Ba2Ca2Cd2AsPBi2 (Cm, no. 8) by HSE06 => ΔH_mix relative to BaCaCdAsBi (Cmc21) and BaCaCdPBi (Cmc21) 0.839 meV per atom